hydroxyl-terminated wurtzite ZnO(0001) with bridging OH at a surface density of 5.6 nm⁻², Cl atom (bonded to 2 Zn of the surface) of reacted TaCl5 (split into Cl4Ta (on O and Zn) and Cl (on Zn)), coverage 0.92 × 10¹⁴ cm⁻² | PBEsol ΔSCF on r²SCAN+rVV10 geometries (remark: its lab check passed, but had no case like this; the slab has an unscreened polarization field; the slab's own field lowers the top's lines by roughly 0.2 eV against the substrate's; other products may be lower) | Cl 2p3/2 binding energy (referenced to the vacuum level of the adsorbate-free surface, calibrated to one measured line) 201.55 eV
Si(100)-(2×1) with every dimer capped by one OH and one H, the OH groups aligned on one side of the row, Cl atom (bonded to Si of the surface) of reacted SnCl4 (split into Cl3Sn (on Si) and Cl (on Si)), coverage 0.85 × 10¹⁴ cm⁻² | HSE06 ΔSCF on r²SCAN+rVV10 geometries (remark: its lab check passed, but had no case like this; the surface is metastable, as it has a lower form; other products may be lower) | Cl 2p3/2 binding energy (referenced to the vacuum level of the adsorbate-free surface, calibrated to one measured line) 203.72 eV
GaN(10-10), with one F on each top Ga and one H on each top N, Cl atom (in Cl4Hf; bonded to Hf, and to Ga of the surface; accepting an H bond from N) of reacted HfCl4 (turned into Cl4FHf (with F from the slab, on F and Ga)), coverage 1.01 × 10¹⁴ cm⁻² | r²SCAN ΔSCF on r²SCAN+rVV10 geometries (remark: its lab check passed, but had no case like this; other products may be lower) | Cl 2p3/2 binding energy (referenced to the vacuum level of the adsorbate-free surface, calibrated to one measured line) 205.36 eV
α-cristobalite SiO₂ (101) with silanol number αOH = 4.9 nm⁻² (single silanols), Cl atom (in Cl3HOV; bonded to V; accepting 2 H bonds from O) of the adsorbed product of the step O-H* + VOCl3 → O-VCl3(OH)*, coverage 0.61 × 10¹⁴ cm⁻² | r²SCAN ΔSCF on r²SCAN+rVV10 geometries (remark: its lab check passed, but had no case like this; the product may have lower forms) | Cl 2p3/2 binding energy (referenced to the vacuum level of the adsorbate-free surface, calibrated to one measured line) 203.84 eV
hydroxylated α-Al₂O₃(0001) slab carrying 15.3 bridging OH groups per square nanometer of surface, Cl atom (in Cl2Ti; bonded to Ti; accepting an H bond from O; one of 2 alike) of the adsorbed product of the step O-H* + O-TiCl3* → (O)2TiCl2* + HCl (earlier: TiCl4 binds at O-H and loses Cl as HCl), coverage 0.73 × 10¹⁴ cm⁻² | PBEsol ΔSCF on r²SCAN+rVV10 geometries (remark: its lab check passed, but had no case like this; the product may have lower forms) | Cl 2p3/2 binding energy (referenced to the vacuum level of the adsorbate-free surface, calibrated to one measured line) 202.36 eV
clean m-HfO₂(001), Cl atom (bonded to Zr) of intact adsorbed ZrCl4, coverage 0.95 × 10¹⁴ cm⁻² | HSE06 ΔSCF on r²SCAN+rVV10 geometries (remark: its lab check passed, but had no case like this; the surface is metastable, as it has a lower form; partly dissociated, with a bond stretched by over 18%; a bond of the surface opens) | Cl 2p3/2 binding energy (referenced to the vacuum level of the adsorbate-free surface, calibrated to one measured line) 203.73 eV
clean (110) surface of tungsten, Cl atom (bonded to 3 W of the surface; one of 2 alike) of reacted SOCl2 (split into S (on W), O (on W) and 2 × Cl (on W)), coverage 0.88 × 10¹⁴ cm⁻² | RPBE ΔSCF on r²SCAN+rVV10 geometries (remark: its lab check passed, but had no case like this; other products may be lower) | Cl 2p3/2 core-level binding energy (CLBE, Fermi-level reference, aligned to one measured peak) 199.65 eV
clean (111) surface of copper, Cl atom (bonded to Ge, and to Cu of the surface; one of 2 alike) of intact adsorbed GeCl2, coverage 1.14 × 10¹⁴ cm⁻² | RPBE ΔSCF on r²SCAN+rVV10 geometries (remark: its lab check passed, but had no case like this; at best metastable, as a reacted form is lower) | Cl 2p3/2 core-level binding energy (CLBE, Fermi-level reference, aligned to one measured peak) 198.43 eV
clean (111) surface of platinum, Cl atom (in Cl4Ta; bonded to Ta, and to Pt of the surface; one of 2 alike) of the adsorbed product of the step TaCl5 → TaCl4* + Cl*, coverage 0.94 × 10¹⁴ cm⁻² | r²SCAN ΔSCF on r²SCAN+rVV10 geometries (remark: its lab check passed, but had no case like this; the program warned about the relaxation's electronic state; the product may have lower forms) | Cl 2p3/2 core-level binding energy (CLBE, Fermi-level reference, aligned to one measured peak) 197.91 eV
bare Co(0001), Cl atom (bonded to 3 Co of the surface; one of 2 alike) of reacted SOCl2 (split into S (on Co), O (on Co) and 2 × Cl (on Co)), coverage 1.19 per nm² | RPBE ΔSCF on r²SCAN+rVV10 geometries (remark: other products may be lower) | Cl 2p3/2 core-level binding energy (CLBE, Fermi-level reference, aligned to one measured peak) 198.63 eV
clean (111) surface of aluminum, Cl atom (bonded to Al of the surface; one of 2 alike) of reacted Cl2 (split into 2 × Cl (on Al)), coverage 0.91 × 10¹⁴ cm⁻² | r²SCAN ΔSCF on r²SCAN+rVV10 geometries (remark: its lab check passed, but had no case like this; other products may be lower) | Cl 2p3/2 core-level binding energy (CLBE, Fermi-level reference, aligned to one measured peak) 198.04 eV
bare Ir(111), Cl atom (in Cl2MoO; bonded to Mo, and to Ir of the surface) of the adsorbed product of the step MoO2Cl2 → MoOCl2* + O*, coverage 0.98 per nm² | r²SCAN ΔSCF on r²SCAN+rVV10 geometries (remark: its lab check passed, but had no case like this; the product may have lower forms) | Cl 2p3/2 core-level binding energy (CLBE, Fermi-level reference, aligned to one measured peak) 198.64 eV
pristine GaAs(110), Cl atom (in Cl2HSi; bonded to Si; one of 2 alike) of reacted SiHCl3 (split into Cl2HSi (on As) and Cl (on Ga)), coverage 0.74 × 10¹⁴ cm⁻² | PBEsol ΔSCF on r²SCAN+rVV10 geometries (remark: its lab check passed, but had no case like this; other products may be lower) | Cl 2p3/2 binding energy (referenced to the vacuum level of the adsorbate-free surface, calibrated to one measured line) 204.81 eV
clean NiSi(010) slab (Miller indices referred to the Pnma cell with b shortest), Cl atom (bonded to W) of intact adsorbed WCl5, coverage 0.89 × 10¹⁴ cm⁻² | r²SCAN ΔSCF on r²SCAN+rVV10 geometries (remark: its lab check passed, but had no case like this; the thin slab distorts; the surface is metastable, as it has a lower form; at best metastable, as a reacted form is lower; a charge-transfer final state, so the main line may lie higher) | Cl 2p3/2 core-level binding energy (CLBE, Fermi-level reference, aligned to one measured peak) 197.81 eV
AlN(0001) surface with three F atoms per four surface Al atoms, Cl atom (in ClH2Si; bonded to Si, and to Al of the surface) of reacted SiH2Cl2 (split into ClH2Si (on Al and F) and Cl (on Al)), coverage 1.00 × 10¹⁴ cm⁻² | HSE06 ΔSCF on r²SCAN+rVV10 geometries (remark: its lab check passed, but had no case like this; the slab has an unscreened polarization field; the slab's own field lowers the top's lines by roughly 0.55 eV against the substrate's; other products may be lower) | Cl 2p3/2 binding energy (referenced to the vacuum level of the adsorbate-free surface, calibrated to one measured line) 207.14 eV
(111)-oriented CoSi₂ with a bare surface ending in the atomic planes Si, Co, Si, Cl atom (in Cl3Nb; bonded to Nb, and to Si of the surface; one of 2 alike) of reacted NbCl5 (split into Cl3Nb (on Co and Si) and 2 × Cl (on Si)), coverage 0.91 × 10¹⁴ cm⁻² | r²SCAN ΔSCF on r²SCAN+rVV10 geometries (remark: its lab check passed, but had no case like this; other products may be lower) | Cl 2p3/2 core-level binding energy (CLBE, Fermi-level reference, aligned to one measured peak) 198.49 eV